DFT results

Within HSE06 hybrid DFT, interstitial vanadium in alpha-germanium (energetically preferred configuration in each charge state) is found to have an isotropic elastic dipole in charge state +2 with the Fermi level at the VBM (positive for lattice expansion) of 6.4 eV.

An iron-for-indium substitution in ZB indium monophosphide (energetically preferred configuration in each charge state) was studied in DD-r²SCAN, where its isotropic elastic dipole in charge state -1 with the Fermi level at the VBM (positive for lattice expansion) equals -5.2 eV.